Calculated properties

Task: estimate the r2SCAN and r2SCAN+rVV10 result for yttrium bismuth sulfide (YBi3S6) (P2_1/m).
Answer: highest LO frequency of the IR-active modes 320 cm-1

Q: What does DFT (r2SCAN) give for Bi2DyO4Br (P4/mmm)?
A: The highest LO frequency of the IR-active modes is 539 cm-1.

Q: What does r2SCAN and r2SCAN+rVV10 give for ZrP2S6 (Fdd2)?
A: The highest LO frequency of the IR-active modes is 618 cm-1.

Q: What does PBEsol+U give for kusachiite (copper bismuth oxide)?
A: The highest LO frequency of the IR-active modes is 547 cm-1.